ScPb2SbO6 [P4/mmm], +1.2% biaxial strain in the (100) plane / HSE06 / calculated bandgap: 3.3 eV
MoReS3Se [P3m1], -1.5% biaxial strain in the (0001) plane / PBE+D3(BJ) / strain perpendicular to the (0001) plane: 1.239 %
ordered Cd0.5Zn0.5S [P3m1] / HSE06@PBE / calculated bandgap: 2.4 eV
Li2MgSb [P4/mmm] / PBE / ρ_calc: 3.369 g/cc / average nearest-neighbour interatomic distance: 3.018 angstrom / unit cell dimension a: 4.268 angstrom / unit-cell parameter c: 4.328 angstrom / average distance from the Sb site to its 12 nearest neighbors: 3.032 angstrom